| crystal | space group | system | functional | vacuum work function [eV] |
|---|---|---|---|---|
| tetragonal HfMgSc2As4 (1 0 0) surface | I4/mmm, no. 139 | - | r2SCAN | 4.3 |
| KPtGa6 | P4/nmm | (100) surface | r2SCAN | 3.8 |
| orthorhombic IrRu2W (0 0 1) surface | Cmcm, no. 63 | - | r2SCAN | 4.9 |
| monoclinic Hf6C5 (1 3 1) surface | C2/m, no. 12 | - | r2SCAN | 3.5 |
| trigonal GeTe2 (01-12) surface | P-3m1, no. 164 | - | r²SCAN+rVV10 | 5.2 |
| tetragonal Mo3Zr4C2N2 (0 0 1) surface | I4/mmm, no. 139 | - | r2SCAN | 2.4 |
| hexagonal InHf2 (20-23) surface | P6_3/mmc, no. 194 | - | r2SCAN | 4.0 |
| orthorhombic IrZr (0 1 0) surface | Cmcm, no. 63 | - | r2SCAN | 4.0 |
| tetragonal Ru4ThCsSi2P2 (0 0 1) surface | P4/mmm, no. 123 | - | r²SCAN+rVV10 | 1.4 |
| orthorhombic CoNbP (1 0 1) surface | Pnma, no. 62 | - | r2SCAN | 3.8 |
| V4Mo3Tc | R-3m | (10-11) surface | r2SCAN | 3.8 |
| Er2RhSi3 | Fmmm | (110) surface | r²SCAN+rVV10 | 4.1 |
| monoclinic Sn4Fe3 (5 1 0) surface | C2/m, no. 12 | - | r2SCAN | 4.3 |
| tetragonal Pd2Y3 (2 1 1) surface | P4/mbm, no. 127 | - | r2SCAN | 3.2 |
| tetragonal Ga5Mn2 (3 1 0) surface | P4/mbm, no. 127 | - | r2SCAN | 4.4 |
| tetragonal NiSi3P4 (1 0 2) surface | I-42m, no. 121 | spin polarization neglected | r2SCAN | 4.8 |